Simulation summary

1. silicon carbodiimide nitride (Si2CN4) [Aea2], interstitial Cu atom: DD-RSH-CAM (remark: a lower state may be missing; a charge may not be stable; a further charge may be stable; the carriers may be the host's own; this method missed its lab check) minimum stable charge state -5 e
2. cristobalite-like germanium diselenide [I-42d], Ni dopant on a Ge site: HSE06 (remark: a further charge may be stable; this method missed its lab check) minimum stable charge state -2 e
3. galena (lead(II) sulfide), interstitial N atom: HSE06 (remark: a lower state may be missing; this method missed its lab check) minimum stable charge state -1 e
4. zinc-blende ZnS [F-43m], interstitial Ti: r²SCAN with HSE06 band edges (remark: a lower state may be missing; a further charge may be stable; the guest may have taken a host atom's site) minimum stable charge state 0.00 e
5. ordered In0.125Al0.875N [Cm], Re dopant on an In site, an ordered alloy: r²SCAN with HSE06 band edges minimum stable charge state -1 e
6. 3R-MoS2 [R3m], Bi on Mo's site: HSE06 (remark: a charge may not be stable; this method missed its lab check) minimum stable charge state -2 e
7. ordered AlSb0.5As0.5 [P-4m2], interstitial N atom, an ordered alloy: r²SCAN+rVV10 with HSE06 band edges (remark: a lower state may be missing; a charge may not be stable) minimum stable charge state -3 e
8. ordered Ga0.5Al0.5Sb [P-4m2], Rh dopant on a Ga site, an ordered alloy: HSE06 (remark: a charge may not be stable) minimum stable charge state -2 e
9. ordered inverse spinel zinc orthostannate [P4_122], interstitial Au atom: r²SCAN with HSE06 band edges (remark: a lower state may be missing; a further charge may be stable) minimum stable charge state 1 e
10. magnesium aluminum oxide spinel [Fd-3m], W dopant on an Al site: DD-RSH-CAM (remark: a charge may not be stable) minimum stable charge state -2 e
11. rhombohedral yttrium oxyfluoride [R-3m], Pt dopant on an Y site: HSE06 (remark: a further charge may be stable) minimum stable charge state -3 e
12. boron carbide (B4C) [Cm], interstitial Pd atom: DD-RSH-CAM (remark: a lower state may be missing; this method missed its lab check) minimum stable charge state -2 e
13. orthorhombic germanium monoselenide, Cd dopant on a Ge site: DD-RSH-CAM (remark: a charge may not be stable) minimum stable charge state -2 e
14. rhombohedral BaTiO3 [R3m], Au on Ba's site: DD-RSH-CAM (remark: this method missed its lab check) minimum stable charge state -1 e
15. zircon-type hafnium orthosilicate, Nb dopant on a Si site: DD-RSH-CAM (remark: a further charge may be stable; the carriers may be the host's own; a charge may not be stable; this method missed its lab check) minimum stable charge state -5 e
16. rhombohedral bismuth(III) selenide, B dopant on a Se site, on the 3a site with 6 Bi neighbours at a mean 3.07 Å: DD-RSH-CAM (remark: a charge may not be stable; a further charge may be stable; this method missed its lab check) minimum stable charge state -3 e
17. ordered Ga0.75Al0.25P [P-43m], Li dopant on a Ga site, an ordered alloy: DD-RSH-CAM (remark: a further charge may be stable) minimum stable charge state -2 e
18. ordered Ga0.25Al0.75P [P-43m], Cu dopant on a Ga site, an ordered alloy: HSE06 (remark: this method missed its lab check) minimum stable charge state -2 e
19. alpha-aluminum oxide [R-3c], interstitial Ti atom: r²SCAN with HSE06 band edges (remark: a lower state may be missing; a charge may not be stable) minimum stable charge state -2 e
20. Al3YN4 [Cm], Re dopant on an Y site, an ordered alloy: r²SCAN with HSE06 band edges (remark: a charge may not be stable) minimum stable charge state -2 e
21. HfZrO4 [Cmmm], Rh on Zr's site: HSE06 (remark: a further charge may be stable) minimum stable charge state -5 e
22. Al7BN8 [Cm], Pd dopant on a B site, an ordered alloy: DD-RSH-CAM minimum stable charge state -3 e
23. wurtzite indium(III) nitride, Mn dopant on an In site: DD-RSH-CAM (remark: a further charge may be stable; this method missed its lab check) minimum stable charge state 0.00 e
24. zinc-blende GaP [F-43m], interstitial As: r²SCAN with HSE06 band edges (remark: a lower state may be missing; a further charge may be stable; the guest may have taken a host atom's site) minimum stable charge state -1 e
25. ordered Mg0.5Zn0.5Se [P-4m2], Bi dopant on a Mg site, an ordered alloy: HSE06 (remark: a lower state may be missing; a charge may not be stable; a further charge may be stable) minimum stable charge state -1 e
26. alpha-quartz germania, interstitial Au atom: DD-RSH-CAM (remark: a lower state may be missing; this method missed its lab check) minimum stable charge state -1 e
27. hafnia (HfO2) [Pca2_1], Ce dopant on a Hf site: DD-RSH-CAM (remark: the carriers may be the host's own; a charge may not be stable; a further charge may be stable; not checked against measurements) minimum stable charge state -2 e
28. ordered Mg0.75Cd0.25Te [P-43m], Si dopant on a Te site, an ordered alloy: HSE06 (remark: a further charge may be stable) minimum stable charge state -2 e
29. ZrSiO4 [I41/amd], W on Si's site: DD-RSH-CAM (remark: a further charge may be stable; the carriers may be the host's own; a charge may not be stable) minimum stable charge state -4 e
30. ordered Mg0.125Zn0.875Se [F-43m], interstitial Ti atom, an ordered alloy: r²SCAN with HSE06 band edges (remark: a lower state may be missing; a further charge may be stable) minimum stable charge state 0.00 e
31. alpha-arsenic selenide, Pd dopant on an As site, on the 4e site with 3 Se neighbours at a mean 2.42 Å: HSE06 (remark: a charge may not be stable; a further charge may be stable) minimum stable charge state -3 e
32. germanium-I, substitutional I: DD-RSH-CAM (remark: a charge may not be stable; this method missed its lab check) minimum stable charge state -1 e